DFT results

monoclinic ordered Ba0.5Ca1.5ZnNAs [Pm, No. 6] by PET-OMat-S (machine-learned potential) → heat of formation -0.84 eV/atom
ScPt2Ag [P4/mmm] by r²SCAN-L → heat of formation -0.82 eV/atom
Nb2Ni [P4/nmm] by r2SCAN → heat of formation -0.09 eV/atom
rhombohedral Ti2InN [R3m, No. 160] by RPA@PBEsol (remark: doubtful: it includes the strain energy of another functional's geometry) → heat of formation -1.07 eV/atom
tetragonal FePd6Sb [P4/mmm, No. 123] by r2SCAN (remark: doubtful: it includes the strain energy of another functional's geometry) → heat of formation -0.26 eV/atom
monoclinic ordered Ta0.5Nb0.5As [Pc, No. 7] by LAK → heat of formation -0.61 eV/atom
tetragonal Cu5Zn2Ga [I4/mmm, No. 139] by PBEsol → heat of formation -0.10 eV/atom
monoclinic AgPd7Al8 [Cm, No. 8] by PBEsol → heat of formation -0.66 eV/atom